Calculated properties

the reaction Si3H8* → SiH3SiHSiH3* + H* on Si-terminated C54-TiSi2(111) precovered with 3.9 (Cp) per nm², 1.82 nm² cell by harmonic transition-state theory on rev-vdW-DF2 (remark: this method missed its lab check on clean surfaces' barriers; it may split as it lands; the layer has a lower arrangement that the search missed; the surface itself rearranges; the layer rearranges into a higher form than its reference, and a lower one may exist; the barrier may be too low, as DFT didn't follow the whole path) → log10 of the forward rate coefficient in s⁻¹ at 200 °C -10.3, log10 of the forward rate coefficient in s⁻¹ at 300 °C -6.5, log10 of the forward rate coefficient in s⁻¹ at 400 °C -3.9
the reaction H2O* → OH* + H* on Ir(111) precovered with 1.9 hfac per nm², 1.61 nm² cell, hfac: hexafluoroacetylacetonate by harmonic transition-state theory on optB88-vdW//rev-vdW-DF2 (remark: the same calculation in rev-vdW-DF2 missed its lab check on clean surfaces' barriers; the layer rearranges into a higher form than its reference, and a lower one may exist) → log10 of the forward rate coefficient in s⁻¹ at 200 °C 3.1, log10 of the forward rate coefficient in s⁻¹ at 300 °C 4.8, log10 of the forward rate coefficient in s⁻¹ at 400 °C 6.1, log10(k_rev/s⁻¹) at 300 °C, per site at unit coverages 8.2
reaction Pt(CH3)3(Cp)* → Pt(CH2)(CH3)2(Cp)* + H* on Pt(111) by harmonic transition-state theory on r2SCAN+rVV10//rev-vdW-DF2 (remark: the same calculation in rev-vdW-DF2 missed its lab check on barriers) → log10 of the forward rate coefficient in s⁻¹ at 200 °C 4.0, log10 of the forward rate coefficient in s⁻¹ at 300 °C 5.5, log10 of the forward rate coefficient in s⁻¹ at 400 °C 6.6, log10 of the reactive sticking probability at 300 °C 0.0
reaction Rh(MeCp)(chd)* → Rh(chd)* + (MeCp)* on Rh(211), chd: 1,3-cyclohexadiene by harmonic transition-state theory on rev-vdW-DF2 (remark: this method missed its lab check on barriers; an adsorbate's ring lies on the surface, and has nearly left its metal; no saddle, as the path falls straight to the products) → log10 of the forward rate coefficient in s⁻¹ at 200 °C 12.2, log10 of the forward rate coefficient in s⁻¹ at 300 °C 12.4, log10 of the forward rate coefficient in s⁻¹ at 400 °C 12.5
reaction Ru(C6H6)(tmm)* + O* → Ru(cyclo[CCHCHCHCHCH])(tmm)* + OH* on Ru(0001) precovered with 10.1 O per nm², 1.59 nm² cell, tmm: trimethylenemethane by harmonic transition-state theory on RPBE//rev-vdW-DF2 (remark: only an estimate, as no saddle converged; may be too fast, as any rise to the separated fragments isn't counted) → log10 of the forward rate constant in s⁻¹ at 200 °C, per site at unit coverages 0.5, log10 of the forward rate constant in s⁻¹ at 300 °C, per site at unit coverages 2.7, log10 of the forward rate constant in s⁻¹ at 400 °C, per site at unit coverages 4.3
the reaction Al(EtCp)I* → AlI* + (EtCp)* on Al-terminated NiAl(100) by harmonic transition-state theory on RPBE//rev-vdW-DF2 (remark: an adsorbate's ring lies on the surface, and has nearly left its metal; the barrier may be far too high, as the path may not begin at the reactant's lowest pose) → log10 of the forward rate coefficient in s⁻¹ at 200 °C 11.7, log10 of the forward rate coefficient in s⁻¹ at 300 °C 12.2, log10 of the forward rate coefficient in s⁻¹ at 400 °C 12.5
the reaction NH3* + O* → NH2* + OH* on Mo/Si-terminated tetragonal MoSi2(110) by harmonic transition-state theory on optB88-vdW//rev-vdW-DF2 (remark: the same calculation in rev-vdW-DF2 missed its lab check on barriers) → log10 of the forward rate constant in s⁻¹ at 200 °C, per site at unit coverages 2.1, log10 of the forward rate constant in s⁻¹ at 300 °C, per site at unit coverages 3.7, log10 of the forward rate constant in s⁻¹ at 400 °C, per site at unit coverages 4.9, log10(k_rev/s⁻¹) at 300 °C, per site at unit coverages 9.1
reaction MoH2(EtCp)2* → MoH2(cyclo[C(CH2CH2)CHCHCHCH])(EtCp)* + H* on Mo(110) by harmonic transition-state theory on rev-vdW-DF2 (remark: this method missed its lab check on barriers; an adsorbate's ring lies on the surface, and has nearly left its metal; it probably has a faster way to split) → log10 of the forward rate coefficient in s⁻¹ at 200 °C 6.3, log10 of the forward rate coefficient in s⁻¹ at 300 °C 7.4, log10 of the forward rate coefficient in s⁻¹ at 400 °C 8.1, log10(k_rev/s⁻¹) at 300 °C, per site at unit coverages 2.9
the reaction cyclo[CH(CH3)CH2CH2CH2CH2]* → cyclo[C(CH3)CH2CH2CH2CH2]* + H* on Si-terminated ZrSi2(021) (axes c < a < b) by harmonic transition-state theory on r2SCAN+rVV10//rev-vdW-DF2 (remark: the same calculation in rev-vdW-DF2 missed its lab check on barriers) → log10 of the forward rate coefficient in s⁻¹ at 200 °C 4.1, log10 of the forward rate coefficient in s⁻¹ at 300 °C 5.7, log10 of the forward rate coefficient in s⁻¹ at 400 °C 6.8, log10(k_rev/s⁻¹) at 300 °C, per site at unit coverages 0.1, log10 of the reactive sticking probability at 300 °C -6.8
reaction RuCl2(CO)3* → RuCl2(CO)2* + CO* on Ru/Si-terminated CsCl-type RuSi(110) precovered with 4.1 I per nm², supercell area of 0.97 nm² by harmonic transition-state theory on optB88-vdW//rev-vdW-DF2 (remark: the same calculation in rev-vdW-DF2 missed its lab check on clean surfaces' barriers; may be too fast, as any rise to the separated fragments isn't counted) → log10 of the forward rate coefficient in s⁻¹ at 200 °C -5.9, log10 of the forward rate coefficient in s⁻¹ at 300 °C -3.0, log10 of the forward rate coefficient in s⁻¹ at 400 °C -1.0, log10 of the reactive sticking probability at 300 °C, assuming no blocking by the layer -4.6
splitting of surface-bound CHCCHCHC into surface-bound CHCCH and CHC on the nitrogen-terminated (101̄1) face of the epsilon phase of TaN by harmonic transition-state theory on r2SCAN+rVV10//rev-vdW-DF2 (remark: the same calculation in rev-vdW-DF2 missed its lab check on barriers; the barrier may be far too high, as the path may not begin at the reactant's lowest pose) → log10 of the forward rate coefficient in s⁻¹ at 200 °C 3.4, log10 of the forward rate coefficient in s⁻¹ at 300 °C 5.3, log10 of the forward rate coefficient in s⁻¹ at 400 °C 6.6, log10(k_rev/s⁻¹) at 300 °C, per site at unit coverages 1.9
the reaction Cu(dmap)2* → Cu(CH3N(CH3)CH2CH(CH2)O)(dmap)* + H* on Al-terminated θ-CuAl2(001) precovered with 5.5 C2H5 per nm², 1.83 nm² cell, dmap: 1-dimethylamino-2-propoxide by harmonic transition-state theory on rev-vdW-DF2 (remark: this method missed its lab check on clean surfaces' barriers; the surface itself rearranges; the layer rearranges into a higher form than its reference, and a lower one may exist; an adsorbed state may be short-lived; it may split as it lands; may be too fast, as any rise to the separated fragments isn't counted) → log10 of the forward rate coefficient in s⁻¹ at 200 °C -0.7, log10 of the forward rate coefficient in s⁻¹ at 300 °C 1.8, log10 of the forward rate coefficient in s⁻¹ at 400 °C 3.6
reaction Ru(acac)2* → Ru(CH3C(O)CHC(CH2)O)(acac)* + H* on Al/Ru-terminated RuAl(110), acac: acetylacetonate by harmonic transition-state theory on r2SCAN+rVV10//rev-vdW-DF2 (remark: the same calculation in rev-vdW-DF2 missed its lab check on barriers; the slab's lower magnetic state isn't used) → log10 of the forward rate coefficient in s⁻¹ at 200 °C 9.0, log10 of the forward rate coefficient in s⁻¹ at 300 °C 9.9, log10 of the forward rate coefficient in s⁻¹ at 400 °C 10.6, log10(k_rev/s⁻¹) at 300 °C, per site at unit coverages 7.9
Cu(111) surface reaction Cp → cyclo[CCHCHCHCH] + H (all species adsorbed) by harmonic transition-state theory on RPBE//rev-vdW-DF2 → log10 of the forward rate coefficient in s⁻¹ at 200 °C -5.5, log10 of the forward rate coefficient in s⁻¹ at 300 °C -2.3, log10 of the forward rate coefficient in s⁻¹ at 400 °C 0.0, log10(k_rev/s⁻¹) at 300 °C, per site at unit coverages 7.5
reaction Ni(acac)2* + H* → Ni(acac)* + Hacac* on Ni/Si-terminated NiSi(111) precovered with 2.6 H per nm², 1.54 nm² cell, Hacac: acetylacetone (enol), acac: acetylacetonate by harmonic transition-state theory on r2SCAN+rVV10//rev-vdW-DF2 (remark: the same calculation in rev-vdW-DF2 missed its lab check on clean surfaces' barriers; the layer rearranges into a higher form than its reference, and a lower one may exist; the barrier may be far too high, as the path may not begin at the reactant's lowest pose; only an estimate, as no saddle converged; may be too fast, as any rise to the separated fragments isn't counted) → log10 of the forward rate constant in s⁻¹ at 200 °C, per site at unit coverages -6.4, log10 of the forward rate constant in s⁻¹ at 300 °C, per site at unit coverages -3.2, log10 of the forward rate constant in s⁻¹ at 400 °C, per site at unit coverages -1.0
the reaction AlBrI2* → AlI2* + Br* on Al-terminated D023-ZrAl3(110) by harmonic transition-state theory on r2SCAN+rVV10//rev-vdW-DF2 (remark: the same calculation in rev-vdW-DF2 missed its lab check on barriers) → log10 of the forward rate coefficient in s⁻¹ at 200 °C 12.0, log10 of the forward rate coefficient in s⁻¹ at 300 °C 12.1, log10 of the forward rate coefficient in s⁻¹ at 400 °C 12.1, log10(k_rev/s⁻¹) at 300 °C, per site at unit coverages 10.8, log10 of the reactive sticking probability at 300 °C 0.0
reaction CH₄* → CH₃* + H* on Al-terminated Al₃Ti(110) precovered with 8.6 CH₃ per nm², supercell area of 1.4 nm² by harmonic transition-state theory on rev-vdW-DF2 (remark: this method missed its lab check on clean surfaces' barriers; the surface itself rearranges; the layer rearranges into a lower form than its reference; an adsorbed state may be short-lived; the layer has a lower arrangement that the search missed; counts from the reactant's rearranged layer; the top may be too high, as its layer is in a higher form than the reactant's; the layer is metastable) → log10 of the forward rate coefficient in s⁻¹ at 200 °C -17.9, log10 of the forward rate coefficient in s⁻¹ at 300 °C -13.0, log10 of the forward rate coefficient in s⁻¹ at 400 °C -9.6
cyclo[CCHCHCHCH]* + * → cyclo[CCCHCHCH]* + H* on Ti₅Si₃(0001) (Si/Ti-terminated) by harmonic transition-state theory on r2SCAN+rVV10//rev-vdW-DF2 (remark: the same calculation in rev-vdW-DF2 missed its lab check on barriers; run without spin, with rev-vdW-DF2's change with spin added; the program warned about an electronic state) → log10 of the forward rate coefficient in s⁻¹ at 200 °C 10.7, log10 of the forward rate coefficient in s⁻¹ at 300 °C 11.1, log10 of the forward rate coefficient in s⁻¹ at 400 °C 11.4, log10(k_rev/s⁻¹) at 300 °C, per site at unit coverages -4.3
reaction Cu(cod)* → Cu(cyclo[CH2CH2CHCHCH2CHCHCH])* + H* on Al/Cu-terminated η2-CuAl(001) (axes b < c < a), cod: 1,5-cyclooctadiene by harmonic transition-state theory on RPBE//rev-vdW-DF2 (remark: the barrier may be too low, as DFT didn't follow the whole path) → log10 of the forward rate coefficient in s⁻¹ at 200 °C 3.4, log10 of the forward rate coefficient in s⁻¹ at 300 °C 5.2, log10 of the forward rate coefficient in s⁻¹ at 400 °C 6.4, log10(k_rev/s⁻¹) at 300 °C, per site at unit coverages 5.7
SiH₃Cl* → SiH₃* + Cl* on Co/Si-terminated CoSi(100) with 3.4 preadsorbed CO per nm², supercell area of 1.17 nm² by harmonic transition-state theory on optB88-vdW//rev-vdW-DF2 (remark: the same calculation in rev-vdW-DF2 missed its lab check on clean surfaces' barriers; it may split as it lands; the barrier may be too high, as the path starts above the reactants' lowest state) → log10 of the forward rate coefficient in s⁻¹ at 200 °C 7.0, log10 of the forward rate coefficient in s⁻¹ at 300 °C 8.0, log10 of the forward rate coefficient in s⁻¹ at 400 °C 8.7
the reaction Al(CH3)2Cl* → Al(CH3)Cl* + CH3* on Al/Co-terminated CoAl(110) precovered with 6.6 CO per nm², 0.91 nm² cell by harmonic transition-state theory on RPBE//rev-vdW-DF2 (remark: the saddle has no imaginary mode on a rigid slab; the layer rearranges into a higher form than its reference, and a lower one may exist; may be too fast, as any rise to the separated fragments isn't counted; the reactant is unbound in this method, so this means little) → log10 of the forward rate coefficient in s⁻¹ at 200 °C 1.9, log10 of the forward rate coefficient in s⁻¹ at 300 °C 3.6, log10 of the forward rate coefficient in s⁻¹ at 400 °C 4.7
reaction ScCp2Cl* + Si* → ScCp2* + SiCl* on Sc/Si-terminated ScSi(010) (axes c < a < b) by harmonic transition-state theory on RPBE//rev-vdW-DF2 (remark: no saddle, and the path may rise further) → log10 of the forward rate constant in s⁻¹ at 200 °C, per site at unit coverages -13.5, log10 of the forward rate constant in s⁻¹ at 300 °C, per site at unit coverages -8.9, log10 of the forward rate constant in s⁻¹ at 400 °C, per site at unit coverages -5.7
the reaction SiH2Cl2* → SiH2Cl* + Cl* on Si-terminated Mo3Si(110) precovered with 5.9 I per nm², 1.35 nm² cell by harmonic transition-state theory on RPBE//rev-vdW-DF2 (remark: an adsorbed state may be short-lived; the saddle has no imaginary mode on a rigid slab; the layer rearranges into a higher form than its reference, and a lower one may exist; DFT didn't follow the whole path; the reactant is unbound in this method, so this means little) → log10 of the forward rate coefficient in s⁻¹ at 200 °C -20.4, log10 of the forward rate coefficient in s⁻¹ at 300 °C -14.9, log10 of the forward rate coefficient in s⁻¹ at 400 °C -11.0
SiH₂I₂* → SiHI₂* + H* on Br-precovered, Si-terminated TaSi₂(101̄2) (7.9 Br/nm²), supercell area of 1.53 nm² by harmonic transition-state theory on r2SCAN+rVV10//rev-vdW-DF2 (remark: the same calculation in rev-vdW-DF2 missed its lab check on clean surfaces' barriers; the surface itself rearranges; an adsorbed state may be short-lived; it may split as it lands; the layer has a lower arrangement that the search missed; the layer rearranges into a higher form than its reference, and a lower one may exist; may include a further rebuilding of the surface; the barrier may be far too high, as the top wasn't joined to the reactant; no saddle, as the path falls straight to the products) → log10 of the forward rate coefficient in s⁻¹ at 200 °C -12.0, log10 of the forward rate coefficient in s⁻¹ at 300 °C -7.8, log10 of the forward rate coefficient in s⁻¹ at 400 °C -4.8
reaction TiBr4* → TiBr3* + Br* on Al-terminated γ-TiAl(110) precovered with 6.6 C2H5 per nm², supercell area of 1.37 nm² by harmonic transition-state theory on r2SCAN+rVV10//rev-vdW-DF2 (remark: the same calculation in rev-vdW-DF2 missed its lab check on clean surfaces' barriers; the surface itself rearranges; the energy of spin polarization is rev-vdW-DF2's; the program warned about an electronic state; the barrier may be too high, as the path starts above the reactants' lowest state; the layer rearranges into a higher form than its reference, and a lower one may exist; may include a further rebuilding of the surface; the slab's lower magnetic state isn't used; may be too fast, as any rise to the separated fragments isn't counted) → log10 of the forward rate coefficient in s⁻¹ at 200 °C -9.7, log10 of the forward rate coefficient in s⁻¹ at 300 °C -5.8, log10 of the forward rate coefficient in s⁻¹ at 400 °C -3.1
reaction Pt(CH3)2(CO)2* → Pt(CH3)(CO)2* + CH3* on Si-terminated PtSi(011) (axes b < a < c) precovered with 3.8 CH3 per nm², supercell area of 1.58 nm² by harmonic transition-state theory on r2SCAN+rVV10//rev-vdW-DF2 (remark: the same calculation in rev-vdW-DF2 missed its lab check on clean surfaces' barriers; may be too fast, as any rise to the separated fragments isn't counted) → log10 of the forward rate coefficient in s⁻¹ at 200 °C 9.3, log10 of the forward rate coefficient in s⁻¹ at 300 °C 9.9, log10 of the forward rate coefficient in s⁻¹ at 400 °C 10.2, log10 of the reactive sticking probability at 300 °C, assuming no blocking by the layer 0.0
the reaction Mo(N(CH3)2)4* → Mo(CH3NCH2)(N(CH3)2)3* + H* on Si-terminated Mo5Si3(110) by harmonic transition-state theory on rev-vdW-DF2 (remark: this method missed its lab check on barriers) → log10 of the forward rate coefficient in s⁻¹ at 200 °C 4.1, log10 of the forward rate coefficient in s⁻¹ at 300 °C 5.7, log10 of the forward rate coefficient in s⁻¹ at 400 °C 6.8, log10(k_rev/s⁻¹) at 300 °C, per site at unit coverages 2.1, log10 of the reactive sticking probability at 300 °C 0.0